First-principles data

## Ga vacancy (V_Ga) near the heterojunction of pseudomorphic Al0.5Ga0.5N with GaN(0001), in GaN, 4.2 Å from interface 2 (GaN (000-1), N face, against Al0.5Ga0.5N), 4 N neighbours
DFT-r2SCAN results
remark: one site in one model; the same calculation in HSE06 missed its lab check
thermodynamic charge-state transition energy (0/-1) from the valence band top of GaN: 0.93 eV
thermodynamic charge-state transition energy (-1/-2) from the valence band top of GaN: 1.35 eV
thermodynamic charge-state transition energy (-2/-3) from the valence band top of GaN: 1.77 eV

## amorphous In-Ga-Zn oxide (In:Ga:Zn = 4:1:1), In atom (bonded to 6 O; 3.32 Å from the defect) at interstitial H (charge -1; as H on metal; nearest metals In at 1.8 Å, Zn at 2.0 Å, In at 2.6 Å, Ga at 3.0 Å and Ga at 3.2 Å)
DFT-r2SCAN results
remark: not checked against measurements; a learned potential made the glass; usually not the lowest form at this charge; without the cell's charged background, about 0.2 eV higher per unit of positive charge; with the core hole its sign may differ
initial-state indium 1s core-electron binding energy minus its mean value in the film without defects: -0.03 eV
initial-state In 1s core-level binding energy shift relative to the same atom in the defect-free structure: 0.11 eV

## N on O's site with added H near the interface of amorphous Al2O3 on ZnO(11-20), 2.3 Å into the ZnO from interface 1
DFT-r2SCAN results
remark: one site in one model; not checked against measurements
binding energy of H (positive for bound) referenced to the H interstitial 5.5 Å deep in ZnO, EF at midgap of ZnO: 1.59 eV
binding energy (positive if bound) relative to interstitial H 5.5 Å into the ZnO, Fermi level at the CBM of ZnO: 1.74 eV

## wurtzite GaN, indium–zinc defect pair (In_Ga–Zn_Ga), total spin moment of 1 μB in the 0 charge state and 0 μB in the -1 charge state
HISS results
remark: the carrier changes its orbital on the way; from an extrapolated curve; such barriers missed their lab check, and real ones can be far lower
classical thermal barrier for hole capture from the 1D configuration-coordinate model, starting charge state -1: 0.00 eV

## interstitial H in amorphous Sn-Zn oxide (Sn:Zn = 1:1), Fermi level at the conduction band minimum, against ½H2
DD-PBE0 results
remark: a learned potential made the glass; not checked against measurements; some of its traps are shallow in r2SCAN, and may ionise in a larger cell
formation energy spread (1σ) over sites at charge -1: 0.47 eV

## pristine W(110), S atom (bonded to 2 H, and to 2 W of the surface) of intact adsorbed H2S, adsorbed at a surface density of 0.88 × 10¹⁴ per cm²
PBEsol ΔSCF on r2SCAN+rVV10 geometries results
remark: not checked against measurements; at best metastable, as a reacted form is lower
shift in S 2p3/2 core ionisation energy (binding energy plus adsorbate-free surface work function) relative to sulfur attached to 2 H in H2S gas: -1.03 eV

## reaction ScCp2Cl* → Sc(cyclo[CCHCHCHCH])CpCl* + H* on Al/Sc-terminated Al3Sc(111) precovered with 5.4 C2H5 per nm², slab area 2.03 × 10⁻¹⁴ cm² per cell
r2SCAN+rVV10//rev-vdW-DF2 results
remark: the same calculation in rev-vdW-DF2 missed its lab check on clean surfaces' barriers; the barrier may be too high, as the path starts above the reactants' lowest state
forward barrier Ea,fwd, referenced to the adsorbed reactant: 2.08 eV
TS energy vs. gas-phase reactant: 1.31 eV

## IrSi (space group Pnma), gold diffusion via vacancies, Si-site species + V_Si pair, cell setting b < a < c, chemical-potential range cut off by elemental precipitation or spontaneous vacancies, stability against other compounds not imposed
DFT-r2SCAN results
remark: this method missed its lab check; diffusion in real samples may be far faster
activation energy for diffusion including vacancy formation in the iridium-rich limit: 2.51 eV
activation energy for diffusion including vacancy formation in the silicon-rich limit: 3.97 eV